{"compound": "H3SBr", "space_group": "R3m, #160", "method": "PET-OMat-S+D3(BJ) (machine-learned potential)", "remark": "without LO-TO splitting", "highest phonon wavenumber at q = 0 (without LO–TO splitting) [cm-1]": 2096}
{"compound": "ScSb2InO6", "space_group": "R3", "method": "HSE06", "theoretical bandgap energy [eV]": 4.4}
{"compound": "Y4Hf3ZrAs4", "space_group": "C2/m", "method": "HISS", "volume per atom [Å3/atom]": 22}
{"compound": "Cd4BeS4Se", "space_group": "R3m, #160", "method": "PET-OMat-S (machine-learned potential)", "heat of formation [eV per atom]": -0.6}
{"compound": "ordered AlP0.5As0.5", "space_group": "P2_1/m, #11", "system": "in the Ga2PAs lattice", "method": "evGW0@r2SCAN", "theoretical bandgap energy [eV]": 0.9}
{"compound": "YIn2S3", "space_group": "P-3m1, #164", "method": "HSE06", "density of states within about 0.2 eV of the Fermi energy [states/eV per atom]": 0.344, "shear modulus (VRH average) [GPa]": 19.39, "isotropic Young's modulus in the Voigt–Reuss–Hill (VRH) scheme [GPa]": 51.26, "single-crystal elastic constant C11 [GPa]": 78.23, "single-crystal elastic constant C12 [GPa]": 28.88, "single-crystal elastic constant C13 [GPa]": 34.22}
{"compound": "1T-TiSe2", "method": "HSE06+D3(BJ)", "density of states within about 0.4 eV of the Fermi energy [states/eV per atom]": 0.179}
{"compound": "Ca3AuN", "space_group": "Pm-3m, #221", "method": "PBEsol", "lowest Γ-point phonon frequency excluding acoustic modes (imaginary reported as negative) [cm-1]": 72.13}
{"compound": "Ca2Zn3Se4Te", "space_group": "R3m, #160", "method": "r²SCAN", "crystal density [g/cm^3]": 4.221, "mean nearest-neighbour distance [Å]": 2.575, "lattice parameter along the a axis [Å]": 4.225, "lattice constant c [Å]": 54.95, "average nearest-neighbor distance at the 4-coordinate Ca site [Å]": 2.866}
{"compound": "Lu2ZrN2", "space_group": "R-3m, #166", "method": "r2SCAN+D3(BJ)", "lowest Γ-point phonon frequency excluding acoustic modes (imaginary reported as negative) [cm-1]": 80.21}
{"compound": "TiMo4", "space_group": "R-3m", "method": "PET-OMat-S (machine-learned potential)", "volume per atom [Å3/atom]": 16}
{"compound": "Pd4InGaAl4", "space_group": "C2/m, #12", "method": "MACE-MPA-0 (machine-learned potential)", "remark": "without LO-TO splitting", "highest phonon wavenumber at q = 0 (without LO–TO splitting) [cm-1]": 305}
{"compound": "Cu5ZnSe", "space_group": "P4/mmm, #123", "method": "PBEsol", "resistivity ρ at 300 K [micro-ohm cm]": 14}
{"compound": "ordered Al0.5In1.5S3", "space_group": "Cm, #8", "method": "HSE06", "heat of formation [eV per atom]": -0.8}
{"compound": "SmGaSe2", "space_group": "Pm, #6", "method": "mBEEF", "density of states within about 0.2 eV of the Fermi energy [states/eV per atom]": 0.731, "mean Fermi velocity ⟨vF⟩ [10⁵ m/s]": 1.859, "degree of spin polarisation around EF [%]": 61.17, "maximum local spin moment [Bohr magnetons]": 5.380}
{"compound": "Mo3Pd", "space_group": "Pm-3n", "method": "rSCAN", "density of states within about 0.2 eV of the Fermi energy [states/eV per atom]": 0.965}
{"compound": "InAl3N2As2", "space_group": "P3m1, #156", "method": "r2SCAN+SOC", "volume per atom [Å3/atom]": 17}
{"compound": "NbWV4", "space_group": "F-43m, #216", "system": "in the MnWV4 lattice", "method": "HSE06", "theoretical bandgap energy [eV]": 0.0}
{"compound": "CaMg3La2", "space_group": "P4/mmm", "method": "PBEsol", "single-crystal elastic constant C33 [GPa]": 44.62, "single-crystal elastic constant C44 [GPa]": 31.99, "Drude plasma energy ħω_p averaged over directions [eV]": 2.762, "in-plane Drude plasma frequency [eV]": 2.732, "c-axis unscreened plasma energy [eV]": 2.821, "direction-averaged resistivity scaling figure of merit (ρ0λ) [10⁻¹⁶ Ω m²]": 21.94}
{"compound": "ordered Ga0.8Al0.2As", "space_group": "I-4, #82", "method": "r²SCAN", "remark": "doubtful", "orientationally averaged electronic relative permittivity εr,∞": 10.74, "direction-averaged n(0)": 3.277}
{"compound": "LaCuGe", "space_group": "P-6m2, #187", "method": "PBEsol", "volume per atom [Å3/atom]": 21}
{"compound": "ordered TcAs1.5P2.5", "space_group": "P1, #1", "method": "HSE06", "heat of formation [eV per atom]": -0.4}
{"compound": "InGaB2N4", "space_group": "I-42m, #121", "method": "LDA", "theoretical bandgap energy [eV]": 2.0}
{"compound": "LaAsO4", "space_group": "I41/amd", "method": "PBEsol", "theoretical bandgap energy [eV]": 3.9}
{"compound": "CsBrCl2", "space_group": "R-3m, #166", "method": "r²SCAN", "heat of formation [eV per atom]": -1.3}
{"compound": "ordered Zn0.75Cd0.25Se", "space_group": "Amm2, #38", "method": "HISS+SOC", "volume per atom [Å3/atom]": 25}
{"compound": "CdSbSe3", "space_group": "R-3, #148", "method": "LDA", "volume per atom [Å3/atom]": 26}
{"compound": "BiTiO3", "space_group": "R-3c, #167", "method": "MACE-MPA-0 (machine-learned potential)", "volume per atom [Å3/atom]": 13}
{"compound": "RhPt2Sn", "space_group": "P4/mmm, #123", "system": "-1.2% [110] uniaxial strain", "method": "optB88-vdW", "density of states within about 0.2 eV of the Fermi energy [states/eV per atom]": 0.672, "mean Fermi velocity ⟨vF⟩ [10⁵ m/s]": 2.951}
{"compound": "SrSnSSe", "space_group": "Pmm2, #25", "method": "TASK", "electron effective mass [m₀]": 0.33}
{"compound": "InGaAl2N4", "space_group": "I-42m, #121", "system": "biaxial ε∥ = +2.4%, (001) plane", "method": "r²SCAN", "volume per atom [Å3/atom]": 12}
{"compound": "Ta2NbRu6Pt3", "space_group": "C2/m, #12", "system": "at 8 GPa", "method": "r²SCAN", "lowest Γ-point phonon frequency excluding acoustic modes (imaginary reported as negative) [cm-1]": 99.66}